DFT results

W3Mo5N8 in P-3m1, -2% biaxial strain in the (0001) plane
functional: DFT (PBE)
density of states within about 0.4 eV of the Fermi level: 0.382 states/eV per atom

skutterudite NiSb3
functional: DFT (PBE)
density of states within about 0.4 eV of the Fermi level: 0.525 states/eV per atom

CoCuTe4 in P21/c
functional: PW91
density of states within about 0.4 eV of the Fermi level: 0.451 states/eV per atom

Hf3AlC2 MAX phase in P63/mmc
functional: DFT (PBEsol)
density of states within about 0.4 eV of the Fermi level: 0.253 states/eV per atom
shear modulus (Hill average): 127.0 GPa
Young's modulus (Hill average): 302.8 GPa
elastic constant C11: 356.9 GPa
elastic constant C12: 80.29 GPa
elastic constant C13: 77.93 GPa

lithium iron niobium oxide Li3Fe3NbO8 in R-3m, +1.5% uniaxial strain along [0001], other dimensions held
functional: DFT (PBE)
remark: doubtful
density of states within about 0.4 eV of the Fermi level: 0.327 states/eV per atom
spin polarisation near the Fermi level: -76.89 %

titanium niobium vanadium oxide Ti2NbVO8 in Immm, -1.6% biaxial strain in the (010) plane
functional: PBE+rVV10L
density of states within about 0.4 eV of the Fermi level: 0.352 states/eV per atom
spin polarisation near the Fermi level: 72.32 %
largest spin moment on one atom: 1.456 μB

indium mercury oxide In3Hg5O4 in Cm
functional: DFT (PBEsol)
density of states within about 0.4 eV of the Fermi level: 0.262 states/eV per atom

NbSSe in P3m1, +2.4% biaxial strain in the (0001) plane, other dimensions held
functional: DFT (PBEsol)
remark: doubtful
density of states within about 0.4 eV of the Fermi level: 0.720 states/eV per atom

lithium indium iridium oxide LiInIr4O8 in F-43m, -2% biaxial strain in the (001) plane
functional: DFT (PBE)
density of states within about 0.4 eV of the Fermi level: 0.304 states/eV per atom
energy relative to the unstrained cell: 4.910 meV/atom
mean in-plane stress, positive in tension: -2.948 GPa

hafnium vanadium selenide HfVSe4 in P-3m1, -2% biaxial strain in the (0001) plane
functional: DFT (PBE)
density of states within about 0.4 eV of the Fermi level: 0.439 states/eV per atom
spin polarisation near the Fermi level: 53.01 %
largest spin moment on one atom: 1.469 μB

Mg10GeBi in C2, +2.4% biaxial strain in the (001) plane, other dimensions held
functional: DFT (PBE)
density of states within about 0.4 eV of the Fermi level: 0.448 states/eV per atom
mean in-plane stress, positive in tension: 1.903 GPa

ordered Hf0.5Zr0.5N in Amm2
functional: rSCAN
density of states within about 0.4 eV of the Fermi level: 0.236 states/eV per atom

copper cadmium tin oxide Cu2CdSnO4 in P-3m1
functional: PBEsol+U
density of states within about 0.4 eV of the Fermi level: 0.365 states/eV per atom
spin polarisation near the Fermi level: -29.50 %
largest spin moment on one atom: 0.217 μB

Nb2WMoSe8 in Pmm2, -2.25% uniaxial strain along [001]
functional: r2SCAN+rVV10
remark: doubtful: the average over energy may be far from the value at the Fermi level itself, and can even change the other way
density of states within about 0.4 eV of the Fermi level: 0.432 states/eV per atom

ordered MnGa0.5Al0.5Sn in P4mm, spins alternating (001) planes
functional: DFT (PBE)
density of states within about 0.4 eV of the Fermi level: 0.606 states/eV per atom
largest spin moment on one atom: 2.613 μB
energy relative to the ferromagnetic start: 14.83 meV per Mn atom

palladium indium selenide Pd8In2Se in P4/mmm, +6.75% shear strain between [100] and [001]
functional: optB88-vdW
density of states within about 0.4 eV of the Fermi level: 0.353 states/eV per atom

indium lithium oxide InLiO in P4_222, at 8 GPa
functional: DFT (PBE)
density of states within about 0.4 eV of the Fermi level: 0.314 states/eV per atom

molybdenum boride Mo5B6 in Cmmm
functional: PW91
density of states within about 0.4 eV of the Fermi level: 0.404 states/eV per atom

V-Pd compound VPd3 in Fmmm
functional: DFT-LDA
density of states within about 0.4 eV of the Fermi level: 0.934 states/eV per atom
largest spin moment on one atom: 0.709 μB

ruthenium cobalt nickel silicide RuCo2NiSi8 in R3m, -3% uniaxial strain along [11-20]
functional: DFT (PBEsol)
density of states within about 0.4 eV of the Fermi level: 0.311 states/eV per atom
energy relative to the unstrained cell: 5.324 meV/atom
uniaxial stress, positive in tension: -4.166 GPa

ruthenium iridium niobium oxide RuIr2NbO8 in Cmm2
functional: DFT (r2SCAN)
density of states within about 0.4 eV of the Fermi level: 0.318 states/eV per atom
spin polarisation near the Fermi level: 2.64 %
largest spin moment on one atom: 0.773 μB

Ir-Co-Al compound Ir2CoAl3 in C2/m, +1.2% uniaxial strain along [010]
functional: DFT (PBEsol)
remark: doubtful
density of states within about 0.4 eV of the Fermi level: 0.339 states/eV per atom
spin polarisation near the Fermi level: 8.64 %

Au-Cu-Sn compound AuCuSn2 in R-3, +1% biaxial strain in the (0001) plane
functional: DFT-LDA
density of states within about 0.4 eV of the Fermi level: 0.327 states/eV per atom
energy relative to the unstrained cell: 1.795 meV/atom
mean in-plane stress, positive in tension: 1.567 GPa

tungsten rhenium oxide WRe3O12 in Pmm2
functional: WC
remark: doubtful
density of states within about 0.4 eV of the Fermi level: 0.352 states/eV per atom

Ga5BAsSb5 in Pmm2
functional: DFT (PBEsol)
density of states within about 0.4 eV of the Fermi level: 0.096 states/eV per atom

α-MnTe in P6_3/mmc, spins alternating (0001) planes
functional: DFT (PBE)
density of states within about 0.4 eV of the Fermi level: 0.282 states/eV per atom
largest spin moment on one atom: 3.986 μB
energy relative to the ferromagnetic start: -148.8 meV per Mn atom
experiment: MnTe (NiAs type, P63/mmc): ordered moment = 5 μB (for Mn)

niobium tungsten sulfide NbW3S8 in Pmm2, +2.25% shear strain between [100] and [001]
functional: DFT-LDA
density of states within about 0.4 eV of the Fermi level: 0.230 states/eV per atom

tantalum phosphide Ta5P6 in P6_3/mcm
functional: DFT (PBE)
density of states within about 0.4 eV of the Fermi level: 0.393 states/eV per atom

ordered HfS1.2Se0.4Te0.4 in Cm, +1% uniaxial strain along [100]
functional: PBE+D3(BJ)
remark: doubtful
density of states within about 0.4 eV of the Fermi level: 0.131 states/eV per atom

vanadium sulfide V3S4 in P6_3/m, -0.8% uniaxial strain along [11-20]
functional: DFT (r2SCAN)
density of states within about 0.4 eV of the Fermi level: 0.498 states/eV per atom
energy relative to the unstrained cell: 0.391 meV/atom
uniaxial stress, positive in tension: -0.968 GPa

tungsten platinum selenide WPtSe4 in Pmn2_1
functional: LAK
density of states within about 0.4 eV of the Fermi level: 0.509 states/eV per atom

Cu3As in I-43d, -0.75% uniaxial strain along [001]
functional: DFT-LDA
density of states within about 0.4 eV of the Fermi level: 0.246 states/eV per atom
energy relative to the unstrained cell: 0.264 meV/atom
uniaxial stress, positive in tension: -0.761 GPa